DFT results

When a Si atom (bonded to 3 Si at 2.31 to 2.33 Å and 1 Ge at 2.37 Å; 4.0 Å from the defect's centre; 6.0 Å into the Si0.75Ge0.25 from the Si0.75Ge0.25/SiO2 interface at the channel's upper face) at C on Si's site with added H (charge 0; spin moment 1 μB; 3.1 Å into the Si0.75Ge0.25 from the Si0.75Ge0.25/SiO2 interface at the channel's upper face) in a stack of HfO₂/SiO₂ on s-Si₀.₇₅Ge₀.₂₅(001) (pseudomorphic to Si) is calculated with HSE06 ΔSCF (remark: atoms' shifts narrowly missed their lab check; one small model of the interface; the alloy is an ordered stand-in; the mean of any spin-split line; the frozen core made Si's shifts 12% too large in test molecules), the Si 2p binding energy minus its average over interior sites of the Si₀.₇₅Ge₀.₂₅ without the defect is -0.13 eV.
When the complex formed by a B atom occupying a Mg lattice site and a Ga atom occupying a Mg lattice site in rock-salt magnesium monoxide (charge 0, Cs symmetry, local vibrational mode: the 2nd highest of 3) is calculated with RPBE at r2SCAN's lattice (remark: its lab check passed, but had no case like this), the ν_harm is 1045 cm^-1.
When the transition state of the gas-phase ligand exchange Mo((CH3)3CN)2Cl2 + AlH3 → MoH((CH3)3CN)2Cl + AlH2Cl (singlet pathway, elementary step 2 of 2) is calculated with ωB97X-D3(BJ), the r(Al–Cl) for the bond made in the reaction is 2.21 Å and the MBO of the Al–Cl bond that forms in the reaction is 0.77.
When polar α-In₂Se₃-type monolayer In₂S₃ carrying a GaSe-type AlTe monolayer on top (1×1 AlTe cells on 1×1 polar-layer cells, polar layer strained, dipole toward the GaSe-type overlayer on its fourfold side) is calculated with optB86b-vdW (remark: not checked against measurements), the ΔV (vacuum above minus vacuum below) is 1.569 V.
We ran HSE06 on the complex formed by a W atom occupying a Hf lattice site and a H interstitial in HfZrO₄ (hafnium zirconate) [No. 7] (total spin moment of 1 μB in the 0 charge state and 2 μB in the -1 charge state, with a metastable structure in the -1 charge state) (remark: the carrier changes its orbital on the way; such barriers missed their lab check, and real ones can be far lower) and found that its electron capture barrier from Marcus theory (initial charge state 0) is 0.01 eV.
We ran DD-r2SCAN on a H interstitial in cuprite dicopper oxide (total spin moment of 1 μB in the 0 charge state and 0 μB in the -1 charge state, with a metastable structure in the 0 charge state) (remark: one vibration describes it poorly; from an extrapolated curve; such values missed their lab check) and found that its S (q = 0, from the q = -1 geometry) is 21.
We ran r2SCAN+rVV10 on a surface Si atom (bonded to 3 O, and to O of the adsorbate; 1.6 Å below the adsorbate-free surface's top heavy atom) beside reacted O3 (split into H2NO (with NH2 from the slab, with no bond to the surface) and O2 (on Si)) on SiO₂(101) (α-cristobalite, 4.9 NH₂ nm⁻²) (adsorption density 0.61 nm⁻²) (remark: one of several forms of this termination; the surface is metastable, as it has a lower form; other products may be lower) and found that its bond distance R(Si–O) is 1.61 Å and its silicon–oxygen bond distance to the adsorbate is 1.66 Å.
When an O atom (bonded to 1 In, 1 Ga and 2 Zn; 2.87 Å from the defect) at an O vacancy holding two H (charge +2; as one H on metal and a hydroxyl; the missing O was bonded to 1 In and 2 Ga; nearest metals Ga at 1.9 Å, In at 2.1 Å, Ga at 2.5 Å, In at 3.1 Å and Ga at 3.5 Å) in amorphous mixed oxide of indium, gallium and zinc in the atomic proportions 2:3:1 is calculated with r²SCAN (remark: not checked against measurements; a learned potential made the glass; without the cell's charged background, about 0.2 eV higher per unit of positive charge; with the core hole its sign may differ), the initial-state contribution to the O 1s binding energy shift from the average over O atoms in the defect-free film is -0.34 eV and the O 1s BE shift (initial state only, same atom, defective minus pristine) is 0.00 eV.
We ran r2SCAN molecular dynamics on the recoil ejection of H from the surface of initially bare β-Si3N4(10-10), then modified (added HF: 0.8 per nm²) (kick along the outward normal to the H atom, which has 1 H-N bond to the surface and lies 1.33 Å below the highest atom, 1.32 nm² cell at 0 K) (remark: not checked against measurements) and found that its recoil energy threshold is 4.71 eV and its threshold recoil energy normalized to the frozen-atom removal energy is 1.11.
We ran rev-vdW-DF2//r2SCAN+rVV10 on the reaction H2O(g) → OH* + H* (dissociative adsorption) at the two atoms of one dimer (bare As and bare As) on clean InAs(001) with the β2(2×4) reconstruction (dimer of the uppermost layer, lateral cell area of 2.96 nm²) (remark: r2SCAN+rVV10 missed its lab check on barriers; a higher saddle may lie on the way; the adsorbed state is at another site) and found that its forward reaction barrier from the adsorbed state is 2.33 eV.
When neutral In–N bond hydrolysis in InCl₂(H₂O)–NHIn(OH)₂(H₂O) (InN cluster model) in water (hydrolysis in pure water, 3 additional explicit water molecules) is calculated with ωB97M-V/SMD//B3LYP-D4 (remark: this method missed its lab check; the metal has fewer neighbors than in many solids, so may react far more easily than its film; the metal may hold too few waters; ωB97M-V's barriers on metals are below measured ones; forms with a further bridge, which can be much lower, were left out), the effective activation Gibbs energy at 25 °C (maximum rise above the lowest preceding minimum, reactants included) is 59.9 kJ/mol and the log10 k (Eyring, per bond, k in s⁻¹, 25 °C, pure water) is 2.3.
We ran r2SCAN ΔSCF on the complex formed by a P atom occupying a Si lattice site and an O vacancy defect in zircon-type hafnium(IV) silicate (charge -1, atom: P with 2 O at 1.65 Å and 1 Si at 2.36 Å, part of the defect) (remark: such values missed their lab check, which had only other elements) and found that its P 2p XPS chemical shift vs. P on the Si site (q = +1) is -4.54 eV, its initial-state contribution to the P 2p core-level shift relative to substitutional P on the Si site in charge state +1 is -3.62 eV and its final-state contribution to the P 2p core-level shift relative to P on the Si site in charge state +1 is -0.92 eV.